A surface Rh atom (bonded to 9 Rh, and to C of the adsorbate; 0.1 Å above the adsorbate-free surface's top heavy atom) beside intact adsorbed CF3COOH on bare Rh(111) (coverage 1.01 per nm²) was studied in PBEsol ΔSCF on r2SCAN+rVV10 geometries (remark: its lab check passed, but had no case like this), where its Rh 3d5/2 binding energy (referenced to the Fermi level, calibrated to one measured line) equals 307.02 eV and its XPS chemical shift of Rh 3d5/2 from the substrate component equals -0.20 eV.